With DFT (LDA), we obtain for monoclinic Nb1 P2 Ta1 [C2] ((010) in-plane biaxial strain of +1%) a volume per atom of 15.4 Å^3/atom. With PET-OMat-S (machine-learned potential), we obtain for CoRu3AgCd3 [P4mm] a volume per atom of 16.5 Å^3/atom.